When sanmartinite (ZnWO4) is calculated with revPBE, the ω_max(Γ) with LO-TO splitting is 853 cm-1.

We ran hybrid DFT (HSE06) on scheelite-type SrMoO4 in I4_1/a, tetragonal and found that its ω_max(Γ) with LO-TO splitting is 942 cm-1.

We ran r2SCAN+rVV10 on chalcopyrite CuGaS2 and found that its ω_max(Γ) with LO-TO splitting is 395 cm-1.

We ran r2SCAN+D4 on Li2GeO3 in Cmc2_1, orthorhombic and found that its ω_max(Γ) with LO-TO splitting is 908 cm-1.